According to HSE, Al$_{2}$Cd$_{3}$O$_{12}$Si$_{3}$ in Ia$\bar{3}$d has a calculated min. direct gap of 5.07 eV and a calculated fundamental gap including spin–orbit effects of 4.96 eV.
At the HSE level, F$_{6}$Na$_{2}$W in P4$_{2}$/mnm shows a calculated min. direct gap of 2.19 eV.
At the HSE level, CrN$_{4}$Y$_{2}$ in P2$_{1}$/m shows a calculated min. direct gap of 2.31 eV and a calculated fundamental gap including spin–orbit effects of 2.21 eV.
At the HSE level, AgFeS2 in I-42d shows a calculated min. direct gap of 2.12 eV.
According to HSE, Na5SrCl7 in Cmcm has a calculated min. direct gap of 6.49 eV and a calculated fundamental gap including spin–orbit effects of 6.48 eV.
According to r2SCAN+rVV10, C$_{18}$H$_{34}$CoN$_{4}$O$_{14}$ in P$\bar{1}$ has a calculated min. direct gap of 1.94 eV.
According to HSE, Cu$_{2}$O$_{10}$P$_{3}$ in P2$_{1}$/m has a calculated min. direct gap of 0.19 eV.
At the HSE level, F$_{3}$O$_{2}$Os in Pc shows a calculated min. direct gap of 2.35 eV, a calculated fundamental gap including spin–orbit effects of 2.35 eV and a calculated minimum vertical band gap in the presence of SOC of 2.35 eV.
According to GW (G0W0 from r2SCAN), InNbO$_{4}$ in Pnc2 has a calculated min. direct gap of 5.21 eV, a quasiparticle renormalization factor Z at the VBM of 0.75, a quasiparticle weight at the conduction band minimum of 0.80, a calculated fundamental gap including spin–orbit effects of 5.16 eV and a calculated minimum vertical band gap in the presence of SOC of 5.18 eV.
According to HSE, BaFeF5 in P21/c has a calculated min. direct gap of 5.12 eV.
According to HSE, NaP$_{2}$S$_{6}$Yb in P$\bar{1}$ has a calculated min. direct gap of 0.82 eV.
At the r2SCAN+rVV10 level, S2ICl in P-1 shows a calculated min. direct gap of 1.50 eV and a calculated fundamental gap including spin–orbit effects of 1.33 eV.